| Crystal | Space group | System | Functional | Result |
|---|---|---|---|---|
| δ-Pd2Al3 | P-3m1 | Tl substituting for Al (11-fold site), 1 in 27 | r²SCAN-L | near-Fermi-level density of states (DOS, window half-width ≈ 0.4 eV) 0.243 states/eV per atom |
| Sc5Si2Bi | Fmmm, No. 69 | neutral Si_Bi center, cell size N_atoms = 32 | DFT-PBEsol | near-Fermi-level density of states (DOS, window half-width ≈ 0.4 eV) 1.205 states/eV per atom |
| Ti3Nb2Al2C3 | R-3m, No. 166 | neutral Va_C center (next to 3 Nb and 3 Ti), cell size N_atoms = 40 | DFT (r2SCAN) | near-Fermi-level density of states (DOS, window half-width ≈ 0.4 eV) 0.385 states/eV per atom |
| Ni7Si | Fm-3m, No. 225 | neutral C_i center, cell size N_atoms = 32 | r²SCAN-L | near-Fermi-level density of states (DOS, window half-width ≈ 0.4 eV) 1.091 states/eV per atom; near-E_F spin polarization -38.09 %; max. atomic spin moment m_s 0.598 Bohr magnetons |